| formula | symmetry | theory | isotropic Eliashberg T_c (r2SCAN) [K] | measured |
|---|---|---|---|---|
| TiNb2C3 | P-3m1 | isotropic Eliashberg theory in r2SCAN | 9.3 | - |
| LaBi2 | C2/m | isotropic Eliashberg theory in r2SCAN | 0.4 | - |
| Zr2Nb2C3O | R-3m | isotropic Eliashberg theory in r2SCAN | 9.9 | - |
| Ti3SiC2 | P6_3/mmc | isotropic Eliashberg theory in r2SCAN | 0.4 | - |
| hcp Re | P6_3/mmc | isotropic Eliashberg theory in r2SCAN | 6.2 | superconducting temperature = 1.7 K (hexagonal) |
| La7Te8 | Fm-3m | isotropic Eliashberg theory in r2SCAN | 0.0 | - |